Within r2SCAN's bands fitted to HSE06's (with spin-orbit coupling), CsNaTiO<sub>3</sub> in Cmcm, No. 63 is found to have an E<sub>g</sub> used (HSE06+SOC, < 0 for band overlap) of 5.15 eV.